{"formula": "clean TiN(100)", "case": "reaction Ru(EtCp)(dmpd) → Ru(EtCp)* + dmpd* (Ru(EtCp)(dmpd) = (2,4-dimethylpentadienyl)(ethylcyclopentadienyl)ruthenium) at a full inhibitor layer of acetylacetone (enol) (bound by Hacac → C5H7O2* + ½ H2; 3.4 per nm²), less one molecule per cell,, slab cell with a surface area of 1.78 nm²", "xc": "optB88-vdW//r2SCAN+rVV10", "remark": "not checked against measurements; from a constrained structure, not a true saddle", "transition-state energy (relative to the separated reactants) [eV]": 4.29, "shift of the transition-state energy by the inhibitor (inhibited less uninhibited surface, each at its best site) [eV]": 4.30}
{"formula": "one Hf adatom on free-standing graphene containing a V3 triple vacancy", "xc": "rev-vdW-DF2 on r2SCAN+rVV10 geometries", "remark": "not checked against measurements; leaving the opening costs more", "barrier to pass through the sheet from where it lands [eV]": 0.07}
{"formula": "wurtzite AlN", "sg": "P63mc", "case": "interstitial Pt", "xc": "G0W0 from r2SCAN + r2SCAN relaxation energies", "remark": "a lower state may be missing; not converged with the cell's size; spin-orbit coupling matters here, and is left out; less sure for a partly filled d or f shell; the host's gap may be too narrow; not checked against measurements", "transition level above valence band (0/-2) [eV]": 5.56}
{"formula": "bare Cu(111) versus amorphous SiO2 with 4.1 Si-CH3 per nm²", "case": "initial uptake of HfCl4 with no inhibitor, precursor partial pressure 10 Pa", "xc": "transition-state theory on rev-vdW-DF2//r2SCAN+rVV10 (no better than guessing on published processes)", "remark": "this method missed its lab check on sticking probabilities; first steps on ideal surfaces, not a film's selectivity; one patch of a glass that a learned potential made; the limits are for a further step that takes 1 s or no time; the slab may have a lower form; this approach missed its lab check on selectivity", "lower limit of log10 of the uptake rate on Cu(111) over that on methylated SiO2 (150 °C)": 8.6, "lower limit of log10 of the uptake rate on Cu(111) over that on methylated SiO2 (250 °C)": 4.6, "lower limit of log10 of the uptake rate on Cu(111) over that on methylated SiO2 (350 °C)": 1.9, "upper limit of log10 of the uptake rate on Cu(111) over that on methylated SiO2 (150 °C)": 17.4, "upper limit of log10 of the uptake rate on Cu(111) over that on methylated SiO2 (250 °C)": 14.8, "upper limit of log10 of the uptake rate on Cu(111) over that on methylated SiO2 (350 °C)": 12.9}
{"formula": "cubic diamond (C)", "case": "substitutional B (BC), q = -1", "xc": "r²SCAN", "on-site force constant of B (in any direction) [eV/Å²]": 42.0}
{"formula": "decomposition SiH2I2* → SiH2I* + I* over MnP-structured RhSi (011), Si termination, axes b < a < c", "xc": "RPBE//rev-vdW-DF2", "remark": "not checked against measurements", "reaction energy (each species adsorbed separately) [eV]": -1.39}
{"formula": "F2 adsorbed on bare Cu(111)", "case": "coverage 1.14 per nm², reacted: split into 2 × F (on Cu), 1 F-F bond opened", "xc": "rev-vdW-DF2", "remark": "the same calculation in r2SCAN+rVV10 missed its lab check", "reactive adsorption energy from the gas (negative if exothermic) [eV]": -5.75}
{"formula": "a-InGaZnO4 model prepared by cooling at 270 K/ps", "case": "Zn atom (bonded to 4 O; 3.89 Å from the defect) at an O vacancy holding two H (charge 0; as two H on metals; the missing O was bonded to 1 In, 1 Ga and 2 Zn; nearest metals Ga at 1.8 Å, Zn at 2.0 Å, In at 2.2 Å, Zn at 2.3 Å and In at 3.6 Å)", "xc": "r²SCAN", "remark": "such values missed their lab check; a learned potential made the glass", "quadrupole coupling C_Q of ⁶⁷Zn [MHz]": 24.5, "field-gradient asymmetry η": 0.24}
{"formula": "a Ga vacancy near the interface of Al2O3 on GaN(0001)", "case": "6.1 Å into the GaN from interface 1, the Ga face, (0001), of GaN against Al2O3, at a site bonded to 4 N", "xc": "TASK", "remark": "one site in one model; the same calculation in HSE06 missed its lab check", "transition level above valence band of GaN (0/-1) [eV]": 0.91, "transition level above valence band of GaN (-1/-2) [eV]": 1.30}
{"formula": "the gas-phase reaction Al(N(CH3)2)(C2H5)2 → Al(N(CH3)2)(C2H5)(CH2) + CH3", "xc": "a collision-limit estimate on ωB97M-V//PBE0-D3(BJ) with Lindemann falloff", "remark": "not checked against measurements", "log10 of an upper bound on the rate constant in s⁻¹ (300 °C, in 100 Pa of N2)": -12.5}
{"formula": "O3 on non-crystalline HfO2 with 6.7 F per nm²", "case": "not dissociated, surface concentration 0.84E14 cm-2", "xc": "r2SCAN+rVV10", "remark": "the gap nearly closes, so it's sensitive to the cell and method; one small patch, and a learned potential made the glass; the surface is metastable, as it has a lower form", "net Bader charge on the adsorbate [e]": -0.43, "vacuum level shift on adsorption [eV]": 0.18, "magnitude of the adsorbate's Hirshfeld spin moment [μB]": 0.51}
{"formula": "tetragonal P42/nmc ZrO2 with Al and Ta substituting 6.25% and 6.25% of the cations, respectively", "case": "lattice-matched to the polar phase's (001) plane under +2% biaxial strain, own minimum-energy orientation, cation disorder from a single Zr28Al2Ta2O64 SQS", "xc": "r2SCAN+rVV10", "remark": "the tetragonal cell is distorted, and is tetragonal only on average", "effective coordination number of Al": 4.0, "mean bond length of Al [Å]": 1.809, "effective coordination number of Zr": 6.0, "mean bond length of Zr [Å]": 2.128, "effective coordination number of Ta": 5.7, "mean bond length of Ta [Å]": 1.997}
{"formula": "a 6-atom Ru cluster on bare α-Al2O3(0001)", "case": "lowest form found, unreacted with the surface", "xc": "r2SCAN+rVV10", "remark": "this method missed its lab check; the flat form isn't level", "binding energy per atom against isolated adatoms (positive if bound) [eV]": 2.37, "energy to detach one atom as an isolated adatom [eV]": 3.29, "energy per atom relative to the bulk metal [eV]": 2.45, "binding energy per atom against free atoms (positive if bound) [eV]": 4.22, "energy to split into adsorbed clusters of 4 and 2 atoms [eV]": 3.58, "energy to split into adsorbed clusters of 3 and 3 atoms [eV]": 4.01}
{"formula": "clean Ir(111) surface", "case": "Cl atom (bonded to Al, and to Ir of the surface; one of 2 alike) of intact adsorbed AlCl3, adsorbed at an areal density of 0.98/nm²", "xc": "r2SCAN ΔSCF on r2SCAN+rVV10 geometries", "remark": "its lab check passed, but had no case like this", "core-level Cl 2p3/2 binding energy (from the Fermi level, calibrated to one measured line) [eV]": 198.44}
{"formula": "reaction Ti(N(CH3)2)Cl* → Ti(N(CH3)2)* + Cl* on Si-terminated C54-TiSi2(111)", "xc": "rev-vdW-DF2", "remark": "this method missed its lab check", "activation barrier from the adsorbed reactant [eV]": 0.79}
{"formula": "MoCl5* dissociation to MoCl4* + Cl* at the (110) surface of molybdenum", "xc": "harmonic transition-state theory on optB88-vdW//rev-vdW-DF2", "remark": "the same calculation in rev-vdW-DF2 missed its lab check on barriers; the path may rise further; it probably has a faster way to split; only an estimate, as no saddle converged; further bonds break past the saddle", "log10 of the forward rate constant in s⁻¹ (200 °C)": 13.0, "log10 of the forward rate constant in s⁻¹ (300 °C)": 12.9, "log10 of the forward rate constant in s⁻¹ (400 °C)": 12.8, "log10 of the backward rate constant in s⁻¹ (300 °C, per site at unit coverages)": 0.6, "log10 of the reaction probability per collision from the gas (300 °C)": 0.0}